DFT results

At the PET-MAD-S 1.6 (machine-learned potential) level, Y4P2SeS2 in P-42m shows a G_VRH of 9.52 GPa, an isotropic Young's modulus in the Voigt–Reuss–Hill (VRH) scheme of 26.90 GPa, a Γ-point frequency of the computational cell's topmost phonon branch of 372.8 cm⁻¹, a ΔE_mix vs. P-43m Y4P2Se3 and P-43m Y4P2S3 of -1.880 meV/atom, a Poisson's ratio (Hill) of 0.412 and an aggregate compressional wave velocity VP of 4.326 km s⁻¹.